Computed values

compound & space group & case & functional & ordering energy by a learned potential, in cells that it relaxed and DFT didn't [meV per atom] \\
\hline
AlSbO4 & I41md & pair: Al Sb & a learned potential, in random cells that it relaxed and DFT didn't & 86 \\
Sr2BeGa2Si & P-6m2 & pair: Ga Si & a learned potential, in random cells that it relaxed and DFT didn't & 56 \\
tetragonal Nb$_4$CoBe & P4/mcc & pair: Be Co & a learned potential, in random cells that it relaxed and DFT didn't & -12 \\